Computed values

With PW91, we obtain for Ir₂Ru(0001) surface (space group No. 164) (13.4 Å film) (remark: doubtful: it includes the strain energy of another functional's geometry) a surface energy of 1.99 J/m^2.